First-principles data

The (010) facet of C4H7InO5 [Cmcm] (2 H (out of C2H2) termination above 2 C (out of C2H2), 4 H, H, 2 C, 4 O, O, 2 H (out of C2H2), 2 In, 2 C (out of C2H2) and 4 H, from the bulk band edges) was studied in HSE06 hybrid DFT, where its ionisation energy equals 6.79 eV.

Within HSE06 on a learned potential's paths, Mg vacancy hopping in orthorhombic magnesium silicon nitride (ion charge: 2, path: the easiest) is found to have an activation barrier for hopping of 0.58 eV.

Within HSE06 on a learned potential's paths, Sr vacancy hopping in W2Sr3O9 [C2/c] (ion charge: 2, path: the easiest) is found to have an activation barrier for hopping of 0.87 eV.

Br on the S site in Zn4P6S18 [C2/m] (8j site at (0.08, 0.35, 0.34)) was studied in DD-RSH-CAM, where its E(+1/0) - E_VBM equals 2.05 eV, its E_CBM - E(+1/0) equals 1.47 eV, its E(0/-1) - E_VBM equals 2.13 eV and its E_CBM - E(0/-1) equals 1.39 eV.